{"formula": "amorphous InGaZnO4", "case": "O atom (bonded to 2 In, 1 Ga and 1 Zn; 3.44 Å from the defect) at interstitial H (charge +1; as a hydroxyl; nearest metals Zn at 2.4 Å, Ga at 2.5 Å, In at 2.8 Å, In at 2.9 Å and Zn at 2.9 Å)", "xc": "HSE06 on r²SCAN geometries", "remark": "such values missed their lab check; a learned potential made the glass; includes a lasting rearrangement of the glass", "¹⁷O QCC (C_Q) [MHz]": 1.91}